DFT results

formula & space group & case & functional & remark & result \\
\hline
isolated Cu adatom at an Ge-alloyed close-packed step edge on Cu(100) (Ge in alternate edge sites) & - & - & transition-state theory on PBEsol with r2SCAN+rVV10's prefactor & the same calculation in r2SCAN+rVV10 missed its lab check on barriers; the added element's arrangement is assumed; the prefactor is assumed, and may be tenfold off & k$_{ex}$,down per path (T = 25 °C) 1.1e+07 s⁻¹; k$_{ex}$,down per path (T = 100 °C) 1.4e+08 s⁻¹; k$_{ex}$,down per path (T = 250 °C) 2.6e+09 s⁻¹; k$_{ex}$,down per path (T = 400 °C) 1.3e+10 s⁻¹ \\
the gas-phase reaction WCl5 + Si(OOH)(OSiH3)3 → W(OOSi(OSiH3)3)Cl4 + HCl & - & second reactant: a molecular model of a hydroperoxide; surface modeled: silica & ωB97M-V//ωB97X-D3(BJ) & not checked against measurements; the new group bends back onto the metal, which a surface may not allow; strong spin-orbit coupling is left out & ΔH of reaction at 298 K -39.2 kJ mol⁻¹; Gibbs free energy of reaction at 100 °C and 1 bar -16.8 kJ mol⁻¹; Gibbs free energy of reaction at 200 °C and 1 bar -10.8 kJ mol⁻¹; Gibbs free energy of reaction at 300 °C and 1 bar -5.0 kJ mol⁻¹; Gibbs free energy of reaction at 400 °C and 1 bar 0.8 kJ mol⁻¹ \\
inward diffusion of N at the Al-terminated Al3Ta(110) surface & - & 1.4 N atoms/nm², from its most stable site on the surface to that up to 2.15 Å deep & BEEF-vdW on rescaled rev-vdW-DF2 geometries & not checked against measurements; a lower route may have been missed & overall barrier height excluding zero-point energy 1.94 eV \\
O-transfer step from adsorbed RuOF2 to the Ru(0001) surface, RuOF2* → RuF2* + O* & - & - & harmonic transition-state theory on r2SCAN+rVV10//rev-vdW-DF2 & the same calculation in rev-vdW-DF2 missed its lab check on barriers; may be bound too weakly, as this method favours another spin; further bonds break past the saddle & log₁₀ of the forward rate constant k$_{f}$ (s⁻¹) at 200 °C 9.4; log₁₀ of the forward rate constant k$_{f}$ (s⁻¹) at 300 °C 10.1; log₁₀ of the forward rate constant k$_{f}$ (s⁻¹) at 400 °C 10.5; lg(k$_{rev}$/s⁻¹) at 300 °C, site-normalised, unit coverages 4.2; common logarithm of the reaction probability per molecule striking the surface from the gas at 300 °C 0.0 \\
PhSH adsorbed on amorphous Al2O3 with 7.2 OH per nm² & - & coverage 0.90 per nm², intact & rev-vdW-DF2//r2SCAN+rVV10 & not checked against measurements; one small patch, and a learned potential made the glass; the surface is metastable, as it has a lower form & energy of adsorption, negative when adsorption is favorable -0.97 eV \\
amorphous InGaZnO$_{4}$ cooled from the melt at 3 K/ps & - & O atom (bonded to 1 In, 1 Ga and 2 Zn; to 1 In, 1 Ga and 1 Zn without the defect; 3.16 Å from the defect) at interstitial H (charge -1; as a hydroxyl; nearest metals Ga at 2.4 Å, Ga at 2.4 Å, Zn at 2.5 Å, In at 3.1 Å and In at 3.2 Å) & LAK on r2SCAN geometries & such values missed their lab check; a learned potential made the glass; metals trap two of the electrons, and in HSE06 such forms are almost never as stable as charge +1; includes a lasting rearrangement of the glass & ¹⁷O quadrupole coupling C_Q (eQV_zz/h) -2.31 MHz \\
regular Si–O bond near the interface between amorphous SiO$_{2}$ and amorphous ZrO$_{2}$ on top of it & - & 1.4 Å into the amorphous SiO2 from interface 1, total charge 0, reaction: Si-O + H2 → Si-H + H-O & HSE06 + transition-state theory with a kT/h prefactor & one path at one site in one model; the products have a lower arrangement; not checked against measurements & log10 of the reverse-reaction rate per second with zero-point vibrational energy correction, 125 °C 0.9; log10 of the reverse-reaction rate per second with zero-point vibrational energy correction, 400 °C 6.0 \\
gas-phase dissociative electron attachment e⁻ + SiMe2(iPr) → SiMe2⁻ + iPr & - & - & PBE0-D3(BJ)//ωB97X-D3(BJ) & not checked against measurements & thermochemical threshold E$_{th}$(0 K) 1.89 eV \\
α-cristobalite SiO$_{2}$(101) with 4.9 Q3 silanols per nm² before adsorption, after taking up 4.9 HF per nm² & - & reaction HF(g) → HF(surface, split or whole), cell area 1.63 nm² & rev-vdW-DF2//r2SCAN+rVV10 & not checked against measurements & mean reaction energy between zero coverage and this coverage -0.81 eV; interval-averaged reaction energy (coverage from 3.7/nm² to the current coverage) -0.64 eV \\
monoclinic ZrO2(010) between TiN(001) electrodes & - & Zr atom (bonded to 5 O at 1.95 to 2.23 Å and 1 N at 2.20 Å; 2.3 Å into the monoclinic ZrO2(010) from the electrode's outer plane) in a stack & LAK ΔSCF on r2SCAN geometries & atoms' shifts narrowly missed their lab check; one small model of the interface; the stack has a lower, rebuilt form; the stack's own moments are left out; a final state screened by an electron from the metal, up to 1 eV under the poorly screened one; the oxide's binding energies are probably too high & Zr 3d binding energy relative to gas-phase ZrF$_{4}$ (solid referenced to the Fermi level, gas to the vacuum level) -9.66 eV \\
Ca$_{4}$In$_{2}$N & I4$_{1}$/amd & r2SCAN-relaxed structure & PBEsol + Boltzmann transport with a constant mean free path & the same calculation in r2SCAN missed its lab check; so anisotropic that a polycrystal's value can lie far from the mean & low-field Hall coefficient R$_{0}$ for H ∥ a at T = 295 K 18.5 ×10⁻¹⁰ m³/C; ordinary Hall coefficient R$_{0}$ in the low-field limit (T = 295 K, H ∥ c, negative for electrons) 5.29 ×10⁻¹⁰ m³/C; direction-averaged initial slope dρ_H/dB of the ordinary Hall resistivity at 295 K (negative if electron-like) 14.1 ×10⁻¹⁰ m³/C \\
cubic Y2O3 & Ia-3 & N on O's site, in its lowest form at each charge & DD-r2SCAN & not checked against measurements & relaxation volume in charge state -1 with the Fermi level at the valence band maximum 4.0 Å3; relaxation volume ΔV$_{rel}$ of the -1 charge state, Fermi energy at the conduction band edge -0.6 Å3; lower bound over defect orientations of the formation energy change per unit tensile biaxial strain in the (001) plane, charge -1, Fermi level at VBM -45 meV/%; biaxial strain coefficient of the defect formation energy ((001) plane, tensile positive), highest value over all orientations, charge state -1, Fermi energy at the valence-band edge -35 meV/%; strain sensitivity of the defect formation energy under [110] uniaxial tensile stress, signed minimum over orientations (q = -1, Fermi level at VBM) -29 meV/%; strain coefficient of the formation energy (tension positive) for uniaxial loading along [110] with free lateral relaxation, most positive over orientations, charge -1, Fermi level at E$_{V}$ -3 meV/% \\
an adlayer of atomic C on Ir(211) & - & 1.09 nm² cell & optB88-vdW//rev-vdW-DF2 & the surface itself rearranges; lies above a mixture of thinner and denser layers in rev-vdW-DF2 & adsorbate formation energy averaged over the layer, 9.1 nm⁻², with chemical potentials set by CH$_{4}$(g) and H$_{2}$(g) 1.84 eV \\
free-standing ($\bar{1}$11) slab of monoclinic (P21/c) ZrO$_{2}$ with 5 cation layers & - & with 1 adsorbed NH$_{3}$ per face in a 44 Å² surface unit cell & one-shot HSE06 on r2SCAN+rVV10 orbitals and geometries & not checked against measurements; sensitive to the arrangement of H & ionization potential change ΔI compared with the bare slab (bulk valence band top to vacuum level, both faces averaged) -1.48 eV \\
O interstitial in amorphous In-Ga-Zn-O (In:Ga:Zn = 10:1:1) & - & at a site where it rests at charge 0 as a peroxide ion, with O bonded to In at 2.23 Å, In at 2.25 Å, and O bonded to Zn at 1.97 Å, In at 2.26 Å, In at 2.41 Å, Fermi level at the conduction band minimum, against ½O2 & HSE06 (relaxed in HSE06) & a learned potential made the glass; not checked against measurements, and a related check on crystals missed; one site in one model & E^f (q = 0) 0.94 eV; E^f (q = -1) 0.75 eV; E^f (q = -2) 0.10 eV \\
bare Mo(110) & - & reaction MoO2Cl2 → MoOCl2* + O* at a full inhibitor layer of methanethiol (bound by MeSH → CH3S* + ½ H2; 7.8 per nm²), less one molecule per cell,, 1.54 nm² cell & rev-vdW-DF2//r2SCAN+rVV10 & not checked against measurements; a higher saddle may lie on the way; the inhibitors move aside, over an unknown barrier & transition-state energy referenced to the reactants at infinite separation -2.23 eV; change in transition-state energy on inhibition, inhibited minus uninhibited, most favourable site on each surface 2.41 eV \\
Ga-Zn-O in the amorphous phase (Ga:Zn at. ratio 1:5) & - & O atom (bonded to 4 Zn at 1.90 to 2.04 Å), sample 2, generated by quenching, no defect introduced & r2SCAN with semicore states & such values missed their lab check; a learned potential made the glass & ¹⁷O quadrupole coupling C_Q (eQV_zz/h) -1.90 MHz \\
polar Pca2₁ phase of ZrO$_{2}$ with 6.25 cat.% In and compensating vacancies on 1.56% of O sites & - & (001) thin film under +2% epitaxial strain, equal biaxial, one Zr$_{30}$In$_{2}$O$_{63}$ SQS supercell, single-domain, Cartesian 1 along the longest lattice vector of the polar cell, 3 along +P with fluorite as the zero of polarization & r²SCAN & not checked against measurements & stiffness coefficient C11 209 GPa; stiffness coefficient C22 345 GPa; stiffness coefficient C33 346 GPa; stiffness coefficient C23 108 GPa; stiffness coefficient C13 64 GPa; stiffness coefficient C12 61 GPa \\
cleavage of hydrogen from surface-bound SiH$_{3}$, with SiH$_{2}$ and H both staying adsorbed, on CoSi$_{2}$(111) terminated by silicon & - & - & RPBE//rev-vdW-DF2 & not checked against measurements & reaction energy with each species adsorbed separately -0.24 eV \\
tetragonal P42/nmc Hf$_{0.5}$Zr$_{0.5}$O$_{2}$ with Ca substituting 6.25% of the cation sites and charge-compensating vacancies on 3.12% of the O sites & - & epitaxially strained to the (001) plane of the polar phase at -2% biaxial strain, in its own lowest-energy orientation, single Hf$_{15}$Zr$_{15}$Ca$_{2}$O$_{62}$ SQS & r2SCAN+rVV10 & the tetragonal cell is distorted, and is tetragonal only on average & mean BEC of Ca 2.54 e; mean BEC of Hf 5.20 e; mean BEC of Zr 5.34 e; mean BEC of O -2.63 e \\
dissociation of adsorbed CH$_{2}$CH into adsorbed CH$_{2}$C and an adsorbed H atom on Al-terminated γ-TiAl(110) & - & - & harmonic transition-state theory on optB88-vdW//rev-vdW-DF2 & the same calculation in rev-vdW-DF2 missed its lab check on barriers & log₁₀ of the forward rate constant k$_{f}$ (s⁻¹) at 200 °C 10.8; log₁₀ of the forward rate constant k$_{f}$ (s⁻¹) at 300 °C 11.2; log₁₀ of the forward rate constant k$_{f}$ (s⁻¹) at 400 °C 11.5; lg(k$_{rev}$/s⁻¹) at 300 °C, site-normalised, unit coverages 5.8 \\
β-Si$_{3}$N$_{4}$(0001) slab capped with 6.0 NH$_{2}$/nm² and 6.0 NH/nm² & - & etch step (*N)2(*NH)Si(OH) + HCl(g) → (*N)2SiCl(OH)···*NH2 (HCl adding across the Si-N back bond (to *NH)), in-plane cell area of 1.50 nm² & HSE06-D3(BJ)//r2SCAN+rVV10 & not checked against measurements & pre-reaction adsorption energy (negative = favorable) -0.59 eV \\
monoclinic hafnium dioxide & P2$_{1}$/c & point defect S$_{O}$, O site surrounded by 3 Hf atoms averaging 2.08 Å away, m$_{tot}$(q = 0) = 0 μB, m$_{tot}$(q = -1) = 1 μB & r²SCAN & one charge would lose its carrier to a band; the host also self-traps holes; such values missed their lab check & emission FWHM at 0 K for hole capture in charge state -1 0.44 eV \\
wurtzite-type AlN containing Zr at 6.25% of cation sites and charge-balancing cation vacancies at 2.08% of cation sites & - & zero pressure, single Al$_{44}$Zr$_{3}$N$_{48}$ SQS realization, uniform (no nucleation or domain walls) switching through the layered hexagonal structure & HSE06 on r2SCAN+rVV10 geometries & not checked against measurements & ferroelectric switching barrier 158.5 meV per formula unit \\